Compound  System  Theory  Remark  Result
bond cleavage in SiF3CH3* to yield CH3* and SiF3* on the Si-terminated HfSi(210) slab (bulk cell with b < c < a)  -  rev-vdW-DF2  this method missed its lab check  barrier height from the adsorbed reactant to the transition state 0.94 eV; transition-state level on the energy profile, with the gas-phase reactant as zero 0.38 eV
dissociation of adsorbed MoBr4 into adsorbed MoBr3 and Br on NH-precovered Mo(110) (10.7 NH per nm²)  supercell area of 1.12 nm²  rev-vdW-DF2  this method missed its lab check on clean surfaces' barriers; an adsorbed state may be short-lived  barrier height from the adsorbed reactant to the transition state 0.01 eV
CH3NH2* → CH3NH* + H* on Si/Ti-terminated Ti5Si3(0001)  -  RPBE//rev-vdW-DF2  the program warned about an electronic state  barrier height from the adsorbed reactant to the transition state 1.03 eV; transition-state level on the energy profile, with the gas-phase reactant as zero 0.18 eV
the reaction CH3C(CH2)N* → CH2C(CH2)N* + H* on Al/Cu-terminated η2-CuAl(001) (axes b < c < a)  -  r2SCAN+rVV10//rev-vdW-DF2  the same calculation in rev-vdW-DF2 missed its lab check; the barrier may be too low, as DFT didn't follow the whole path  barrier height from the adsorbed reactant to the transition state 1.20 eV
the reaction CH3CH2I* → CH2CH2I* + H* on Rh(111) precovered with 1.9 (MeCp) per nm²  1.57 nm² cell  RPBE//rev-vdW-DF2  only an estimate, as no saddle converged; a reactant or product has no intact minimum; further bonds break past the saddle; the reactant is unbound in this method, so this means little  barrier height from the adsorbed reactant to the transition state 1.32 eV
dissociation of adsorbed SiBrI2 into adsorbed SiI2 and Br on Mo/Si-terminated tetragonal MoSi2(110)  -  optB88-vdW//rev-vdW-DF2  the same calculation in rev-vdW-DF2 missed its lab check  barrier height from the adsorbed reactant to the transition state 0.29 eV
Si2H6* → 2 SiH3* reaction on silicon-terminated NiSi2(111) carrying a 1.7 nm⁻² PF3 precoverage  supercell area of 1.15 nm²  optB88-vdW//rev-vdW-DF2  the same calculation in rev-vdW-DF2 missed its lab check on clean surfaces' barriers; only an estimate, as no saddle converged  barrier height from the adsorbed reactant to the transition state 0.87 eV; transition-state level on the energy profile, with the gas-phase reactant as zero 0.33 eV; ETS(covered) − ETS(clean), both relative to the gas phase -0.15 eV
reaction AlH(CH3)2* → Al(CH3)2* + H* on Al-terminated γ-TiAl(110) precovered with 8.8 Cl per nm²  supercell area of 1.37 nm²  RPBE//rev-vdW-DF2  the surface itself rearranges; the layer rearranges into a lower form than its reference; it may split as it lands; the layer has a lower arrangement that the search missed; counts from the reactant's rearranged layer; the top may be too high, as its layer is in a higher form than the reactant's; the search may have missed a lower arrangement of the layer; may include a further rebuilding of the surface; the layer is metastable  barrier height from the adsorbed reactant to the transition state 0.57 eV
reaction NiCp(NO)* → Ni(Cp)* + NO* on Ni-terminated δ-Ni2Si(100) (axes b < a < c)  -  RPBE//rev-vdW-DF2  an adsorbate's ring lies on the surface, and has nearly left its metal  barrier height from the adsorbed reactant to the transition state 0.44 eV
dissociation of adsorbed Ni(CH2CHCH2) into Ni* and CH2CHCH2* on Ni(111)  -  r2SCAN+rVV10//rev-vdW-DF2  the same calculation in rev-vdW-DF2 missed its lab check  barrier height from the adsorbed reactant to the transition state 0.32 eV
reaction C2H5* → CH3CH* + H* on Al-terminated D023-ZrAl3(110)  -  rev-vdW-DF2  this method missed its lab check  barrier height from the adsorbed reactant to the transition state 1.24 eV
reaction Ru(acac)3* → Ru(CH3C(O)CC(CH3)O)(acac)2* + H* on Al-terminated RuAl(100) precovered with 4.3 C2H5 per nm²  1.61 nm² cell, acac: acetylacetonate  RPBE//rev-vdW-DF2  the reactant is unbound in this method, so this means little  barrier height from the adsorbed reactant to the transition state 1.99 eV
reaction Sc(CH3C(O)CHC(CH2)O)(acac)2* → Sc(acac)2* + CH3C(O)CHC(CH2)O* on Sc/Si-terminated ScSi(010) (axes c < a < b)  acac: acetylacetonate  optB88-vdW//rev-vdW-DF2  the same calculation in rev-vdW-DF2 missed its lab check; the saddle has no imaginary mode on a rigid slab  barrier height from the adsorbed reactant to the transition state 0.83 eV
the reaction NH2NH* → NHNH* + H* on Ir(100)  -  rev-vdW-DF2  this method missed its lab check  barrier height from the adsorbed reactant to the transition state 0.70 eV
reaction HfH(cyclo[CCHCHCHCH])(NH)Cl* → HfH(NH)Cl* + cyclo[CCHCHCHCH]* on Hf/N-terminated HfN(100)  -  RPBE//rev-vdW-DF2  the saddle has no imaginary mode on a rigid slab; an earlier saddle may be higher  barrier height from the adsorbed reactant to the transition state 1.15 eV
the reaction Cu(P(CH3)3)(Cp)* → Cu(Cp)* + P(CH3)3* on Al-terminated θ-CuAl2(001) precovered with 16.4 H per nm²  1.83 nm² cell  RPBE//rev-vdW-DF2  the surface itself rearranges; the layer rearranges into a higher form than its reference, and a lower one may exist; may include a further rebuilding of the surface; the reactant is unbound in this method, so this means little  barrier height from the adsorbed reactant to the transition state 0.42 eV